DFT results

hexagonal Er₃NiAl₃Ge₂ (erbium nickel aluminum germanide) in P6̄2m, hexagonal by r²SCAN (remark: without LO-TO splitting) => highest Γ-point phonon frequency 349 cm^-1
orthorhombic Ca₂ZnBiSb (calcium zinc bismuth antimonide) in Cmc2₁, orthorhombic by r2SCAN+rVV10 (remark: without LO-TO splitting) => highest Γ-point phonon frequency 245 cm^-1
rhombohedral Rb₄La₃CeSe₈ (rubidium lanthanum cerium selenide) in R3̄m, rhombohedral by r2SCAN+rVV10 (remark: without LO-TO splitting) => highest Γ-point phonon frequency 169 cm^-1
monoclinic InIrO₄ (indium iridium oxide) in P2₁/c, monoclinic by r²SCAN (remark: without LO-TO splitting) => highest Γ-point phonon frequency 715 cm^-1
trigonal Y₂TeO₆ in P321, trigonal by r²SCAN (remark: has imaginary modes; without LO-TO splitting) => highest Γ-point phonon frequency 761 cm^-1
orthorhombic Mg₄Te₃S in Pmn2₁, orthorhombic by r2SCAN+rVV10 (remark: without LO-TO splitting) => highest Γ-point phonon frequency 326 cm^-1
monoclinic Cu₂ZnGeTe₃S in Cm, monoclinic by r2SCAN+rVV10 (remark: without LO-TO splitting) => highest Γ-point phonon frequency 310 cm^-1
YCrS3 in Pnma by r²SCAN (remark: without LO-TO splitting) => highest Γ-point phonon frequency 349 cm^-1
orthorhombic ZnSnAsP in I2₁2₁2₁, orthorhombic by r²SCAN (remark: without LO-TO splitting) => highest Γ-point phonon frequency 328 cm^-1
cubic Mg₅Pt₁₀Si₁₆ (magnesium platinum silicide) in F4̄3m, cubic by r²SCAN (remark: without LO-TO splitting) => highest Γ-point phonon frequency 487 cm^-1
triclinic CoMnV₄O₁₂ (cobalt manganese vanadium oxide) in P1, triclinic by r2SCAN+U (remark: without LO-TO splitting) => highest Γ-point phonon frequency 957 cm^-1
tetragonal SrCu₂O₄ (strontium copper oxide) in I4₁/a, tetragonal by r²SCAN (remark: without LO-TO splitting) => highest Γ-point phonon frequency 678 cm^-1
trigonal Li₂CeP₂ (lithium cerium phosphide) in P3̄m1, trigonal by r²SCAN (remark: without LO-TO splitting) => highest Γ-point phonon frequency 364 cm^-1
Ba2Zn2As3 in C2/m by r2SCAN+rVV10 (remark: without LO-TO splitting) => highest Γ-point phonon frequency 238 cm^-1
alpha-iron(II) sulfate in Cmcm, orthorhombic by r2SCAN+U (remark: without LO-TO splitting) => highest Γ-point phonon frequency 1222 cm^-1
trigonal InGa₂F₉ (indium gallium fluoride) in P321, trigonal by r²SCAN (remark: without LO-TO splitting) => highest Γ-point phonon frequency 650 cm^-1
monoclinic CaTi₃(BO₃)₄ in C2, monoclinic by r2SCAN+U (remark: has imaginary modes; without LO-TO splitting) => highest Γ-point phonon frequency 1308 cm^-1
tetragonal intermetallic Cu₇Ag in P4/mmm, tetragonal by r²SCAN (remark: without LO-TO splitting) => highest Γ-point phonon frequency 249 cm^-1
monoclinic MnO(SeO₄) in C2/c, monoclinic by r2SCAN+U (remark: without LO-TO splitting) => highest Γ-point phonon frequency 905 cm^-1
thortveitite-type cadmium pyrovanadate by r²SCAN (remark: without LO-TO splitting) => highest Γ-point phonon frequency 930 cm^-1
LiZn(CO3)(OH) in Pmn21 by r²SCAN (remark: without LO-TO splitting) => highest Γ-point phonon frequency 3504 cm^-1
monoclinic Na₃NbO₄ (sodium orthoniobate) in C2/m, monoclinic by r²SCAN (remark: without LO-TO splitting) => highest Γ-point phonon frequency 774 cm^-1
orthorhombic BaBiO₂I in Cmcm, orthorhombic by r²SCAN (remark: without LO-TO splitting) => highest Γ-point phonon frequency 528 cm^-1
monoclinic Mg₂V₂O₇ (magnesium pyrovanadate) in C2/c, monoclinic by r²SCAN (remark: without LO-TO splitting) => highest Γ-point phonon frequency 996 cm^-1
Pt12Si5 in I4/m by r²SCAN (remark: has imaginary modes; without LO-TO splitting) => highest Γ-point phonon frequency 418 cm^-1
rhombohedral Cd₄Te₃Se in R3m, rhombohedral by r2SCAN+rVV10 (remark: without LO-TO splitting) => highest Γ-point phonon frequency 185 cm^-1
rhombohedral MgGe(BO₃)₂ in R3̄, rhombohedral by r²SCAN (remark: without LO-TO splitting) => highest Γ-point phonon frequency 1251 cm^-1
tetragonal MgNiO₂ (magnesium nickel oxide) in P4/mmm, tetragonal by PBEsol+U (remark: without LO-TO splitting) => highest Γ-point phonon frequency 509 cm^-1
BaAg2TeSe4 in I222 by r2SCAN+rVV10 (remark: has imaginary modes; without LO-TO splitting) => highest Γ-point phonon frequency 194 cm^-1
hexagonal Ba₂InAlO₅ (barium indium aluminum oxide) in P6₃/mmc, hexagonal by r²SCAN (remark: has imaginary modes; without LO-TO splitting) => highest Γ-point phonon frequency 1034 cm^-1
triclinic CsH₃P₂O₆ in P1̄, triclinic by r²SCAN (remark: without LO-TO splitting) => highest Γ-point phonon frequency 2875 cm^-1
orthorhombic InOCl (indium oxychloride) in Pmmn, orthorhombic by r2SCAN+rVV10 (remark: without LO-TO splitting) => highest Γ-point phonon frequency 641 cm^-1